First-principles data

With r2SCAN meta-GGA, we obtain for a 2D sheet of iron trichloride (FeCl3) (remark: doubtful) an average electron effective mass of 3.07 m₀. With r2SCAN meta-GGA, we obtain for rubidium silver bismuth chloride (Rb2AgBiCl6) [Fm-3m] an average electron effective mass of 0.38 m₀. Calculations on Zr2TiSiO8 [Cmmm] (-3% strain along [100], no Poisson relaxation) with r2SCAN meta-GGA (remark: doubtful) yield an average electron effective mass of 1.78 m₀. With DFT (PBEsol), we obtain for germanium carbide (GeC) [F-43m] (in the unit cell of SiC) an average electron effective mass of 0.31 m₀. With r2SCAN meta-GGA, we obtain for Sc4YN5 [R-3m] an average electron effective mass of 0.22 m₀. Calculations on In5AlP6 [Cm] (+3% strain along [001], no Poisson relaxation) with r2SCAN meta-GGA yield an average electron effective mass of 0.09 m₀. With DFT (PBE), we obtain for 4H-carborundum [P63mc] (+3% equibiaxial strain in (0001), other strain components zero) an average electron effective mass of 0.34 m₀. Experiment gives unstrained SiC (4H, P63mc) an electron mass of 0.36 m_e (conductivity). With r2SCAN meta-GGA, we obtain for Pb3Hf2O7 [I4/mmm] an average electron effective mass of 0.42 m₀. With DFT (PBE), we obtain for TiFeTe [F-43m] an average electron effective mass of 0.69 m₀. With DFT (PBE), we obtain for Sn4GeSiO8 [P3m1] an average electron effective mass of 1.06 m₀. Calculations on tetragonal rutile tin(IV) oxide with r2SCAN meta-GGA yield an average electron effective mass of 0.22 m₀. In experiments on it, the electron mass is 0.3 m_e (density-of-states). With DFT (PBEsol), we obtain for ScLaBiFeO6 [R3] (ε_biax = +2.4% in the (0001) plane) (remark: doubtful) an average electron effective mass of 5.19 m₀. Calculations on K2TaNbO6 [R3m] (ε_biax = +4.5% in the (0001) plane) with RPBE yield an average electron effective mass of 1.67 m₀. With GLLB-SC, we obtain for TaNbO5 [Pm] (-1.5% [100] uniaxial strain) (remark: doubtful) an average electron effective mass of 0.72 m₀. With DFT (PBEsol), we obtain for kotoite-type Mg3B2O6 (ε_biax = -3% in the (010) plane) an average electron effective mass of 0.45 m₀. Calculations on Mg3CdO4 [Pm-3m] (ε_biax = -1% in the (111) plane) with AM05 yield an average electron effective mass of 0.26 m₀. Calculations on InGaAl2Se6 [R3] with DFT (PBE) (remark: doubtful: the gap is so narrow that the bands may be inverted) yield an average electron effective mass of 0.05 m₀. Calculations on Pb2BiTaO6 [Amm2] with DFT (PBE) yield an average electron effective mass of 0.52 m₀. Calculations on Ge3Si3N8 [C2] (+1% uniaxial strain along [100]) with GLLB-SC yield an average electron effective mass of 0.33 m₀. Calculations on SnSiO4 [R-3m] with r²SCAN+rVV10 yield an average electron effective mass of 0.57 m₀. With TASK, we obtain for Ge2SSe [Pmn21] (ε_biax = +2.4% in the (010) plane) an average electron effective mass of 0.30 m₀. With vdW-DF-cx, we obtain for LaYAl2O6 [R32] (+3.6% strain along [11-20], no Poisson relaxation) (remark: doubtful: the cells may differ in a second way, such as a distortion that only some of them made, so their differences needn't come from the stated change) an average electron effective mass of 1.20 m₀. Calculations on B1 sodium hydride (-1.2% [001] uniaxial strain) with DFT-LDA yield an average electron effective mass of 0.45 m₀. With DFT (PBE), we obtain for Mg2CrSeO8 [Amm2] (remark: doubtful) an average electron effective mass of 3.04 m₀.